{"formula": "Hf2GeSiO8", "sg": "P3m1", "xc": "MACE-MPA-0 (machine-learned potential)", "formation enthalpy [eV/atom]": -2.77}
{"formula": "intermetallic AuAgSn3", "sg": "C2", "case": "+3% strain applied along the [100] axis", "xc": "DFT (PBEsol)", "cell volume per atom [Å3/atom]": 23.1}
{"formula": "Ge3Si3N8", "sg": "R3", "xc": "PET-OMAD-S (machine-learned potential)", "lowest zone-centre optic mode frequency (negative when imaginary) [cm^-1]": 164.3}
{"formula": "α-Zr", "sg": "P63/mmc", "case": "biaxial ε_∥ = +1.5%, (10-10) plane", "xc": "PW91+SOC", "calculated bandgap [eV]": 0.00, "measured": "unstrained Zr (hexagonal, P63/mmc): band gap = 0 eV (a metal, no gap)"}
{"formula": "intermetallic Sr2Ni3Al9", "sg": "Cmcm", "xc": "DFT (PBE)", "formation enthalpy [eV/atom]": -0.40}
{"formula": "MoP (molybdenum phosphide)", "sg": "F-43m", "xc": "WC", "total magnetic moment per atom [μ_B/atom]": 0.38}
{"formula": "intermetallic Pd5In3", "sg": "Pbam", "xc": "PW91", "remark": "doubtful: it includes the strain energy of another functional's geometry", "formation enthalpy [eV/atom]": -0.50}
{"formula": "FeSb2 (iron antimonide)", "sg": "Pnnm", "xc": "DFT (PBEsol)", "remark": "doubtful", "N(E) within ~0.2 eV of E_F [states/eV per atom]": 0.496}
{"formula": "BaSrTi2O6", "sg": "Pmm2", "case": "+2.25% uniaxial strain along [100]", "xc": "DFT (PBEsol)", "strain energy [meV/atom]": 4.477, "tension-positive uniaxial stress [GPa]": 5.237}
{"formula": "Bi2RuFeO6 (bismuth ruthenium iron oxide)", "sg": "R3", "case": "biaxial ε_∥ = +2%, (0001) plane", "xc": "PET-OMat-S (machine-learned potential)", "cell volume per atom [Å3/atom]": 13.4}
{"formula": "orthorhombic perovskite TaNaO3", "sg": "Pnma", "case": "-2% strain applied along the [001] axis", "xc": "DFT (PBE)", "calculated bandgap [eV]": 2.64, "measured": "unstrained TaNaO3 (perovskite, Pnma): band gap = 3.96 eV"}
{"formula": "ScAlN2", "sg": "Cm", "case": "-1.5% biaxial strain in the (010) plane", "xc": "DFT (r2SCAN)", "cell volume per atom [Å3/atom]": 12.1}
{"formula": "TiPbCaSrO6", "sg": "I-4", "case": "biaxial ε_∥ = -1.5%, (001) plane", "xc": "MACE-MPA-0 (machine-learned potential)", "cell volume per atom [Å3/atom]": 13.1}
{"formula": "SnSiC2", "sg": "P3m1", "case": "ordering with P3m1 symmetry, 38% of pairs unlike", "xc": "DFT (PBE)", "crystallographic density D_x [g/cm³]": 5.306, "⟨d_NN⟩ [Å]": 1.974, "lattice parameter a [Å]": 3.345, "cell length c [Å]": 22.07}
{"formula": "Ge3Si", "sg": "R3m", "case": "biaxial ε_∥ = -1.2%, (11-20) plane", "xc": "DFT (PBEsol)", "relative change in the (11-20) interplanar spacing [%]": 0.618}
{"formula": "GaVC2 (gallium vanadium carbide)", "sg": "Cm", "xc": "DFT (PBEsol)", "electron effective mass [m_e]": 1.53}